First-principles data

Formula	Case	Functional	Remark	out-of-plane IR intensity per cell [km/mol]
(2×1) reconstruction of clean Si(001)	band of the umbrella of CH3 bonded to Si (one mode per cell) at the reacting site after the step SiH3CH3(g) → SiH2CH3* + H* (at the two atoms of one dimer (bare Si and bare Ge)), cell area 2.4 nm²	r²SCAN+rVV10	not checked against measurements; this method's intensities are noisy on Si and Ge, and weak ones by twofold or more; the product may have lower forms	0.0